Computed values

Q: What does r2SCAN give for an As_{Si} center in Ba2Pt5Si (#107) (substituted fraction x = 1/4)?
A: The a is 5.862 Å, the unit-cell parameter c is 10.66 Å, the ⟨d_NN⟩ (dopant site, 5-fold coordination) is 2.439 Å and the relative change in volume per atom is 0.572 %.

Q: What does r2SCAN give for a Ni_{Pd} center (next to 1 Te) in Pd13Te3 (#227) (substituted fraction x = 1/26)?
A: The a is 12.75 Å, the average distance from the dopant atom to the nearest neighboring atom is 2.393 Å and the relative change in volume per atom is -0.812 %.

Q: What does PBEsol give for a F_{O} center (next to 2 Mn and 1 W) in Mn2HfWO8 (#65) (substituted fraction x = 1/16) (remark: not the ground state)?
A: The a is 6.555 Å, the unit-cell edge length b is 6.676 Å, the unit-cell parameter c is 6.119 Å, the ⟨d_NN⟩ (dopant site, 3-fold coordination) is 2.155 Å and the relative change in volume per atom is -0.916 %.

Q: What does HSE06 give for a Mn_{Si} center in sinoite (disilicon dinitride oxide) (substituted fraction x = 1/16)?
A: The a is 8.948 Å, the unit-cell edge length b is 5.505 Å, the unit-cell parameter c is 4.867 Å, the ⟨d_NN⟩ (dopant site, 4-fold coordination) is 1.817 Å and the relative change in volume per atom is 0.809 %.

Q: What does r2SCAN+D3(BJ) give for Se substituting for Te in V3Te2 (I4/mmm) (1 in 10)?
A: The a is 3.255 Å, the unit-cell parameter c is 17.65 Å, the ⟨d_NN⟩ (dopant site, 5-fold coordination) is 2.568 Å and the relative change in volume per atom is -1.167 %.

Q: What does PBEsol give for a S_{O} center (site 1 of 2) in Ba2SrFeO6 (#87) (substituted fraction x = 1/24)?
A: The a is 5.906 Å, the unit-cell parameter c is 8.578 Å, the average distance from the dopant atom to the nearest neighboring atom is 2.195 Å and the relative change in volume per atom is 2.864 %.

Task: estimate the PBEsol result for a Zr_{Mo} center in vanadyl molybdate (#85) (substituted fraction x = 1/4).
Answer: a 6.622 Å, unit-cell parameter c 4.438 Å, ⟨d_NN⟩ (dopant site, 4-fold coordination) 1.948 Å and relative change in volume per atom 1.456 %

Q: What does r2SCAN give for a Bi_{Te} center (site 3 of 7) in HgZn7SeTe7 (#6) (substituted fraction x = 1/14)?
A: The a is 7.427 Å, the unit-cell edge length b is 4.319 Å, the unit-cell parameter c is 14.31 Å, the ⟨d_NN⟩ (dopant site, 4-fold coordination) is 2.702 Å and the relative change in volume per atom is 0.140 %.